First-principles data

formula & symmetry & functional & resistivity times mean free path along worst axis [×10⁻¹⁶ Ω m²] \\
\hline
Ti8SnBi2 & No. 12 & DFT (r2SCAN) & 126 \\